Simulation summary

At the HSE06-D3(BJ)//r²SCAN+rVV10 level, the reaction GeH2* → GeH* + H* (decomposition of an adsorbed fragment; the group's H moves to a surface Si atom that is two bonds from its site) bridging the two atoms of one dimer (Si and Si) on otherwise clean Si(001)-2×1 (2.36 nm² cell) (remark: r2SCAN+rVV10 missed its lab check on barriers; the path was followed in a higher electronic state) shows an Ea of 0.92 eV and a reverse activation energy of 1.19 eV.
At the RPBE//r²SCAN+rVV10 level, the etch step (*O)3SiF + HF(g) + H2O(g) → (*O)2SiF2 + *OH + H2O(g) (HF breaking the Si-O back bond, with H2O as the proton's relay) on α-cristobalite SiO2(101) with 4.9 Q3 silanols per nm² (1.63 nm² supercell) (remark: r2SCAN+rVV10 missed its lab check on barriers; a lower path may exist) shows an intrinsic activation energy (relative to the adsorbed reactant) of 1.84 eV, a transition-state energy vs. reactants at infinite separation of 1.08 eV and a reverse barrier from the adsorbed products of 0.77 eV.